First-principles data

Nb2O5 (No. 65) | r²SCAN | ΔHf: -2.86 eV atom⁻¹; vs experiment: Nb2O5 (phase not stated): formation enthalpy = -1896.5 kJ/mol
RhNb8Si2Sb4 (No. 121) | r²SCAN | ratio of the second-largest to the largest principal plasma energy: 0.96 | integrated solar absorptance A_sol of an optically flat surface: 44 % | daylight transmittance at a film thickness of 10 nm: 22 % | plasmonic figure of merit −ε′/ε″ at 633 nm: 0.00 | reflectance (633 nm): 57 % | reflectance contrast between polarisations at 633 nm: 1 points
Zn4RbP3 (No. 123) | r2SCAN+rVV10 | crystallographic density Dx: 4.52 g/cm^3 | energy relative to the most stable decomposition products: -14 meV atom⁻¹ | cohesive energy: 2.67 eV atom⁻¹
CaSr2BN3 (No. 123) | strained cells' levels (r2SCAN, without spin-orbit coupling) | hole deformation potential: 2.9 eV
Sc3CO2 (No. 71) | r²SCAN | mean atomic volume: 11.6 Å^3/atom
Bi2SeS2 (No. 166) | HSE | ΔHf: -0.33 eV atom⁻¹
Ba3NaO2 (001) (No. 11) | r²SCAN | surface energy: 0.17 J/m²
GaTi4N2 (No. 63) | linear response in r2SCAN | λ: 0.31
TiSrSi2O7 (No. 63) | r²SCAN | ΔHf: -3.22 eV atom⁻¹
Sr2AuGe3 (Fmmm) | r²SCAN | ΔHf: -0.72 eV atom⁻¹
InBi3Se6 (No. 160) | AMSET without the carriers' screening of phonons (r2SCAN's bands fitted to HSE06's, with spin-orbit coupling) | relative contribution of polar optical phonons to hole scattering in the pure crystal at 900 K: 91 % | best-to-worst-axis S²σ ratio at 900 K from AMSET, at the hole concentration that maximises the best-axis S²σ: 3.6 | maximum p-type power factor along the best axis at 900 K from AMSET: 7.8 μW/(cm K²) | σ (p = 10¹⁹ cm⁻³, 900 K, AMSET): 20 S/cm | μh (p = 10¹⁹ cm⁻³, 900 K, AMSET): 8 cm² V⁻¹ s⁻¹
MgCdGe2As4 (I-4) | r²SCAN | net spin moment: 0.00 μB/atom